{"compound": "tetragonal Zr3ThTe", "space_group": "I4/mmm", "method": "r2SCAN+rVV10", "ρ_calc [g cm⁻³]": 8.28, "cohesive energy Ec [eV atom⁻¹]": 5.84, "Fermi-level density of states [per eV per atom]": 0.85}
{"compound": "−0.55%-strained Si:B with a doping concentration of 1×10¹⁷ cm⁻³", "method": "VASP (PBEsol)", "remark": "the next with an even envelope", "energy separation to the next level [meV]": 15.3}
{"compound": "YSiCl5", "space_group": "C2/m", "method": "r2SCAN+D4", "magnetization M [μB/atom]": 0.00}
{"compound": "tetragonal ZnCu", "space_group": "P4/nmm", "experiment": "ZnCu (β′, Pm-3m): formation enthalpy -23.45 kJ/mol (298 K)", "method": "r2SCAN meta-GGA", "formation energy per atom [eV atom⁻¹]": -0.07}
{"compound": "tetragonal TiO2", "space_group": "I-42d", "method": "r2SCAN+rVV10", "magnetization M [μB/atom]": 0.00}
{"compound": "orthorhombic CaTlI3", "space_group": "Pnma", "method": "r2SCAN+rVV10", "static relative permittivity": 13.2}
{"compound": "Si: the Si(001) surface with 2 As and 4 H added, structure c9eaf5", "method": "Our DFT code (PBEsol)", "total energy change from the initial state [eV]": -2.47}
{"compound": "tetragonal InCu2Y2", "space_group": "P4/mbm", "method": "r2SCAN meta-GGA", "formation energy per atom [eV atom⁻¹]": -0.43}
{"compound": "tetragonal AlRh2Mg2", "space_group": "I4/mmm", "method": "r2SCAN meta-GGA", "ρ_calc [g cm⁻³]": 6.09, "formation energy with respect to competing phases [meV per atom]": -1, "cohesive energy Ec [eV atom⁻¹]": 4.32, "Fermi-level density of states [per eV per atom]": 0.19}
{"compound": "CoBrCl", "space_group": "Pmm2", "method": "r2SCAN+rVV10", "computed energy gap [eV]": 1.72}
{"compound": "cubic TiAlCsO4", "space_group": "F-43m", "method": "DD-r2SCANH with spin-orbit coupling", "lowest direct band-to-band transition energy minus band gap in DD-r2SCANH [eV]": 0.00}
{"compound": "orthorhombic PtEr (112)", "space_group": "Cmcm", "method": "r2SCAN meta-GGA", "work function Φ [eV]": 3.53}
{"compound": "tetragonal TaSbAs", "space_group": "P4/nmm", "method": "r2SCAN meta-GGA", "atomic volume [Å³ per atom]": 19.9}
{"compound": "tetragonal GaIrPt2", "space_group": "P4/nmm", "method": "r2SCAN meta-GGA", "magnetization M [μB/atom]": 0.00}
{"compound": "trigonal Cd2I3", "space_group": "P-3m1", "method": "r2SCAN+rVV10", "formation energy per atom [eV atom⁻¹]": -0.62}
{"compound": "cubic NbAlBa2O6", "space_group": "Fm-3m", "method": "HSE06 hybrid DFT", "computed minimum vertical gap between the valence and conduction bands [eV]": 4.48}